First-principles data

crystal & case & theory & remark & result \\
\hline
amorphous SiO2 with 4.1 OH per nm² & reaction O-H* + MoCl5 → O-MoCl4* + HCl at a full inhibitor layer of CF3COOH (bound by CF3COOH + OH* → C2O2F3* + H2O; 3.4 per nm²), 1.45 nm² cell & HSE06-D3(BJ)//r²SCAN+rVV10 & not checked against measurements; a higher saddle may lie on the way; one patch of a glass that a learned potential made; the slab has a lower form & ΔE$_{TS}$ (vs. separated reactants) 2.07 eV; transition-state energy relative to the adsorbed state 2.63 eV; inhibitor-induced shift in transition-state energy (inhibited minus uninhibited surface, each at its best site) 2.57 eV \\
bare (100) face of TiN & reaction [CHO2]* + MoO2Cl2 → Cl* + [CHO2]MoO2Cl* at a full inhibitor layer of HCOOH (bound by HCOOH → CHO2* + ½ H2; 5.6 per nm²), less one molecule per cell,, in-plane cell area 1.78 nm² & optB88-vdW//r²SCAN+rVV10 & not checked against measurements & ΔE$_{TS}$ (vs. separated reactants) -0.96 eV; transition-state energy relative to the adsorbed state 0.96 eV; E(adsorbed products) − E(separated reactants) -1.28 eV \\
bare Ru(0001) & reaction HfCp(NMe2)3 → Hf(C5H5)(NMe2)2* + NMe2* (HfCp(NMe2)3 = (cyclopentadienyl)tris(dimethylamido)hafnium) at a full inhibitor layer of pyridine (bound by pyridine → pyridine*; 2.5 per nm²), 1.57 nm² cell & r²SCAN+rVV10 & not checked against measurements; the inhibitors move aside, over an unknown barrier & ΔE$_{TS}$ (vs. separated reactants) 0.85 eV; transition-state energy relative to the adsorbed state 1.86 eV; inhibitor-induced shift in transition-state energy (inhibited minus uninhibited surface, each at its best site) 3.34 eV; E(adsorbed products) − E(separated reactants) -0.12 eV \\
amorphous Si$_3$N$_4$ with 4.3 NH$_2$ and 4.3 NH per 100 Å² of surface & reaction [CHO2]* + Mo(CO)6 → [CHO2]Mo(CO)5* + CO at a full inhibitor layer of HCOOH (bound by HCOOH + NH2* → CHO2* + NH3; 4.3 per nm²), less one molecule per cell,, in-plane cell area 1.16 nm² & r²SCAN+rVV10 & not checked against measurements; its edge-sharing tetrahedra may be unusually reactive; one patch of a glass that a learned potential made; the slab has a lower form & ΔE$_{TS}$ (vs. separated reactants) 0.62 eV; transition-state energy relative to the adsorbed state 1.28 eV; E(adsorbed products) − E(separated reactants) 0.02 eV; overall reaction energy, separated reactants to separated products 0.27 eV \\
W(110) (clean surface) & reaction Mo(PhEt)2 → C16H19Mo* + H* (by C-H scission; Mo(PhEt)2 = bis(ethylbenzene)molybdenum) at a full inhibitor layer of butylphosphonic acid (bound by BuPO3H2 → PC4H10O3* + ½ H2; 5.4 per nm²), in-plane cell area 1.48 nm² & rev-vdW-DF2//r²SCAN+rVV10 & not checked against measurements; from a constrained structure, not a true saddle & ΔE$_{TS}$ (vs. separated reactants) 6.90 eV; transition-state energy relative to the adsorbed state 7.47 eV; inhibitor-induced shift in transition-state energy (inhibited minus uninhibited surface, each at its best site) 10.14 eV \\
a-Al$_2$O$_3$ (7.2 OH/nm²) & reaction Mo(cht)(CO)3 → Mo(cht)(CO)2* + CO (Mo(cht)(CO)3 = tricarbonyl(cycloheptatriene)molybdenum) at a full inhibitor layer of ethanol (bound by EtOH + OH* → C2H5O* + H2O; 5.4 per nm²), in-plane cell area 1.11 nm² & r²SCAN+rVV10 & not checked against measurements; from a constrained structure, not a true saddle; one patch of a glass that a learned potential made; the slab has a lower form & ΔE$_{TS}$ (vs. separated reactants) 4.58 eV; transition-state energy relative to the adsorbed state 5.26 eV; inhibitor-induced shift in transition-state energy (inhibited minus uninhibited surface, each at its best site) 4.39 eV \\
a-HfO$_2$ (6.7 OH/nm²) & reaction Ru(tmm)(CO)3 → Ru(tmm)(CO)2* + CO (Ru(tmm)(CO)3 = tricarbonyl(trimethylenemethane)ruthenium) at a full inhibitor layer of acetic acid (bound by AcOH + OH* → C2H3O2* + H2O; 6.7 per nm²), in-plane cell area 1.19 nm² & optB88-vdW//r²SCAN+rVV10 & not checked against measurements; a structure isn't fully relaxed; a surface atom is drawn up, over an unknown barrier; from a constrained structure, not a true saddle; one patch of a glass that a learned potential made; other bonds change too & ΔE$_{TS}$ (vs. separated reactants) 3.67 eV; transition-state energy relative to the adsorbed state 4.49 eV; inhibitor-induced shift in transition-state energy (inhibited minus uninhibited surface, each at its best site) 3.10 eV \\